We ran GGA-PBEsol on the (111) surface of L12 Pt3Zn (Pm-3m) (8.9 Å film) and found that its mean nearest-neighbor separation is 2.704 Å, its film thickness (nucleus to nucleus) is 6.808 Å and its minimum nearest-neighbour distance is 2.694 Å.
We ran GGA-PBE on Al1 Ni1 Y1(10-10) surface (P-62m, hexagonal) (18.1 Å thick film) and found that its specific surface energy is 1.48 J/m2.
We ran PBEsol+D3(BJ) on the point defect V_As⁰ (site 2 of 3) in Al7 As3 P4 (R3m, rhombohedral) (42-atom simulation cell, with respect to the elemental phases) (remark: doubtful: it includes the strain energy of another functional's geometry) and found that its defect formation enthalpy ΔHf is 4.05 eV.
When Al2 N1 P1 (R-3m, rhombohedral) is calculated with revPBE, the average DOS within approximately ±0.4 eV of the Fermi level is 0.196 states/eV per atom.